First-principles data

intermetallic Ag3In4Sn (space group P3m1, No. 156), cadmium incorporated on the indium sublattice (Cd_In) (next to 3 Ag and 9 In), 1/16 substitution by hybrid DFT (HSE06) (remark: doubtful: it includes the strain energy of another functional's geometry) -> substitution energy E_sub -0.1 eV
CdAt2 (space group P-3m1), sheet, 2 layers by r2SCAN+D3(BJ) -> CBM depth below vacuum 3.8 eV
Ag12Ga3Sn (space group P4/mmm), neutral Ag-on-Ga antisite (site 1 of 2), 32-atom cell, from the pure elements by PET-OMat-S (machine-learned potential) -> defect formation energy -0.1 eV
gamma-MoC (space group P-6m2), Sn substituting for Mo, 1 in 18 by MACE-MPA-0 (machine-learned potential) -> substitution energy E_sub 4.3 eV
UPS(100) (space group P4/nmm, No. 129), 3.7-Å-thick slab by DFT (r2SCAN) -> magnetic moment 0.9 μB per atom
intermetallic WMo2Cr (space group P4mm, No. 99) by PET-OMat-S (machine-learned potential) -> min. optical phonon freq. at Γ (imag. as negative) 124.1 cm-1
BaIr2Sn2 (space group P4/nmm), (100) surface, 9.1 Å film by hybrid DFT (HSE06) -> calculated Eg 0.0 eV
chalcopyrite AgGaTe2 by r2SCAN0 -> calculated Eg 2.1 eV [lab value: band gap = 1.32 eV (chalcopyrite, direct)]